Q: What does B3LYP-D4/C-PCM give for the fourth transition state in the aqueous cleavage of the B-N bond of B(NH2)2-NHB(NH2)2 (a cluster model of boron nitride) by HF (3 further explicit waters, etchant at 1 mol/L, associative path; at this point: B-N breaks)?
A: The B-N distance (bond to the leaving group) is 2.179 Å and the magnitude of the imaginary frequency is 240 cm-1.

Q: What does ωB97X-D3(BJ) give for the gas-phase formation of BBr2N(CH3)2 and HBr from BBr3 and HN(CH3)2 by protonolysis?
A: The B-N distance (new bond in the first product) is 1.39 Å, the B-N Mayer bond order (new bond in the first product) is 1.54, the Hirshfeld charge on the B in the first product is 0.12 e, the H-Br distance (new bond in the second product) is 1.42 Å and the H-Br Mayer bond order (new bond in the second product) is 0.99.